DFT results

crystal; case; theory; remark; dopant solution energy (bixbyite Gd₂O₃ consumed, monoclinic HfO₂ formed) [eV per Gd]; magnitude of the dopant-induced change in the vacuum potential step across the slab [eV]
a free-standing (-111) film of 6 cation layers cut from monoclinic (P21/c) HfO2; bare, doped with 2 Gd for Hf and 1 O vacancy per 44 Å² cell, dopants in the middle layers; LDA on r²SCAN+rVV10 geometries; not checked against measurements; 0.714; 0.51